TcTi15Pb8O39N in Cm, No. 8, gap: HSE06, wavelength: 589, thickness: 500 by r2SCAN with spin-orbit coupling, by independent particles and with the shift to HSE06's gap, where absorption reaches 1 per μm -> photon energy at which the absorption coefficient reaches 1 μm⁻¹ with spin-orbit coupling 2.53 eV
Ba7Hf4O17 in C2/c, No. 15, gap: HSE06, wavelength: 589, thickness: 500 by r2SCAN with spin-orbit coupling, by independent particles and with the shift to HSE06's gap, where absorption reaches 1 per μm (remark: by direct transitions alone, 0.73 eV above the indirect gap) -> photon energy at which the absorption coefficient reaches 1 μm⁻¹ with spin-orbit coupling 5.51 eV